## FeOCl2 (space group #71)
r²SCAN+U+rVV10 results
largest atomic moment: 2.96 μB
magnetisation: 0.00 T
size of the spin polarisation at Fermi level: 0.00 %
lead of parallel spins over the best other order: -31 meV per magnetic atom

## RuGaO3 (space group #12)
r²SCAN results
remark: the magnetic order is undecided
largest atomic moment: 0.68 μB
magnetisation: 0.00 T
lead of parallel spins over the best other order: -1 meV per magnetic atom